| Compound | Symmetry | Case | Method | Net p spin on the atom (in its PAW sphere) [electrons] |
|---|---|---|---|---|
| α-quartz SiO2 | P3221 | Au_i center, charge +2, spin 1/2, about C2 symmetry, nucleus: O with 2 Si at 1.70 Å and 1 Au at 2.04 Å, 2.04 Å from the atom with the most spin, mean of 2 alike | HSE | 0.060 |